Computed values

- NiBi$_2$O$_6$ [P4$_2$/mnm, no. 136]: PBEsol+SOC D(E) averaged from about 0.4 eV below to about 0.4 eV above E$_F$ 0.365 states/eV per atom, maximum on-site orbital magnetic moment (absolute value) 0.061 μ_B
- IrZnIn2 [P63/mmc], neutral Ir-on-In antisite, 32-atom cell: BEEF-vdW D(E) averaged from about 0.4 eV below to about 0.4 eV above E$_F$ 0.336 states/eV per atom
- Sr4Ca4Si3Ge [I4mm]: HSE03 computed band gap 0.70 eV
- CsFeGaF6 [P312], (11-20) surface, 8.1 Å film: HISS (remark: doubtful: it includes the strain energy of another functional's geometry) surface energy γ 0.36 J/m^2
- Ba$_2$LuInO$_5$ [Cm, no. 8]: HSE06 mass density 6.776 g/cm3, average nearest-neighbor distance 2.209 Å, unit-cell edge length a 12.08 Å, cell length b 4.373 Å, c 6.370 Å, interaxial angle β in the conventional cell 110.2 deg
- Ta$_2$N [P-31m, no. 162], P-for-N substitution (PN) (site 2 of 2), 1 of 9 replaced: r2SCAN unit-cell edge length a 5.358 Å, c 4.971 Å, average nearest-neighbor distance at the 6-coordinate dopant site 2.350 Å, ΔV$_{atom}$/V$_{atom}$ 3.396 %
- Sc$_2$Y$_2$As$_2$BiSb [Pm, no. 6]: r2SCAN computed band gap 0.00 eV
- Cu$_8$GaAl$_2$ [P-1, no. 2], (100) surface plane, 10.6 Å slab: HSE06 (remark: doubtful: it includes the strain energy of another functional's geometry) surface energy γ 1.57 J/m^2
- BaAu$_2$BiSb [P4/nmm, no. 129]: r2SCAN average volume per atom 27.9 Å³/atom
- CuIn$_2$S$_2$Se$_2$ [C2, no. 5], neutral Se vacancy defect (VSe), 35-atom supercell, elemental reference states: r2SCAN formation enthalpy 0.92 eV
- Ga$_4$N$_3$P [I-42m, no. 121]: DD-RSH-CAM computed maximum gap around the Fermi energy 1.756 eV, computed E$_{gap}$ (HOMO-LUMO) 1.756 eV
- Sr2Cu4GeP3 [P-4m2], neutral Ge interstitial, 40-atom cell: r2SCAN largest displacement magnitude among host-lattice atoms 1.257 Å
- MgFe$_6$Ge$_6$ [P6/mmm, no. 191], neutral Ge vacancy defect (VGe) (site 2 of 3), supercell size: 39 atoms: LDA D(E) averaged from about 0.4 eV below to about 0.4 eV above E$_F$ 0.710 states/eV per atom, spin polarization around the Fermi energy -27.80 %, total magnetic moment per cell 34.45 μ_B, maximum site-projected spin moment 2.159 μ_B
- Ag$_8$Ge [I4/mmm, no. 139], (100) surface plane, 8.6 Å slab: r2SCAN+SOC D(E) averaged from about 0.2 eV below to about 0.2 eV above E$_F$ 0.274 states/eV per atom
- SrAu$_2$Cu [R-3m, no. 166], (10-10) surface plane, 6.4 Å slab: PBEsol computed band gap 0.00 eV
- IrB [Cmcm], (100) surface, 6.0 Å film: HSE06 computed band gap 0.00 eV